First-principles data

optB88-vdW//rev-vdW-DF2 predicts that the reaction H2O* → OH* + H* on Mo(321) precovered with 1.2 C6H6 per nm² (1.67 nm² cell) (remark: the same calculation in rev-vdW-DF2 missed its lab check on clean surfaces' barriers; any barrier to entering the layer is left out) has an apparent activation energy relative to the gas-phase reactant of -0.43 eV.
rev-vdW-DF2 gives (CH₃)₃CNH₂* → CH₃C(CH₂)(CH₃)NH₂* + H* on EtCp-precovered Rh(111) (1.9 EtCp/nm²) (periodic surface cell of 1.57 square nanometres) (remark: this method missed its lab check on clean surfaces' barriers; any barrier to entering the layer is left out) an apparent activation energy relative to the gas-phase reactant of -0.31 eV.